{"formula": "Al2FeMn", "sg": "I4/mmm", "xc": "PBEsol", "volume [Å³ per atom]": 12.0}